Calculated properties

Compound; Symmetry; System; Method; Remark; Result; experimental value
Nb6O; C2/m, #12; neutral Nb vacancy (site 2 of 2), 28-atom cell, Nb-rich; PET-OMat-S (machine-learned potential); -; formation enthalpy 2.49 eV; -
NbCoAl; Amm2; neutral Al-on-Co antisite (site 2 of 3), 36-atom cell, from the pure elements; HSE06 hybrid DFT; doubtful: it includes the strain energy of another functional's geometry; formation enthalpy -0.69 eV; -
K2Rh2SeS3; Cm; -; PET-OMat-S (machine-learned potential); -; bulk modulus B 59 GPa; -
ZnSiP2; Fdd2; -; HSE06 hybrid DFT; -; "cell length a 7.635 angstrom; unit cell dimension b 7.636 angstrom; lattice parameter c 10.46 angstrom; crystal density 3.387 g/cm3; average nearest-neighbour interatomic distance 2.283 angstrom; average distance between Si and its 4 nearest neighbours 2.251 angstrom"; ZnSiP2 (I-42d): density 3.39 g/cm³ (X-ray)
L12 TiAl3; Pm-3m, #221; -; r2SCAN meta-GGA; -; density of electronic states g(E) within roughly 0.4 eV on either side of the Fermi level 0.502 states/eV per atom; -
Ag2GeS2Te; Cmc21, #36; -; WC; -; me* 0.09 m0; -
KInSbH (11-20); R3m, #160; 13.6 Å film; HSE06 hybrid DFT; -; calculated band gap 1.74 eV; -
cubic Nb3Sn; -; Be substitutional on Sn, 1 in 8; DFT (PBEsol); -; density of electronic states g(E) within roughly 0.4 eV on either side of the Fermi level 1.150 states/eV per atom; -
GeS2 (100); Fdd2, #43; 6.4 Å film; WC; -; calculated band gap 1.30 eV; bulk GeS2 (amorphous, glass): optical gap 3.2 eV (approximate)
anticotunnite Mg2Si; -; -; r2SCAN+SOC; -; density of electronic states g(E) within roughly 0.4 eV on either side of the Fermi level 0.169 states/eV per atom; -
VPt3Zn2; -; (110) film, about 8 Å thick ({110} on the underlying tetragonal axes), with Ni for the outermost Pt; r2SCAN meta-GGA; -; net magnetization 0.38 μB/atom; -
SrGeF; -; (11-20) film, about 8 Å thick (on the ordered crystal's own axes); DFT (PBEsol); -; "cell length a 7.044 angstrom; unit cell dimension b 8.907 angstrom; average nearest-neighbour interatomic distance 2.445 angstrom; out-of-plane distance between the outermost atoms 6.619 angstrom"; -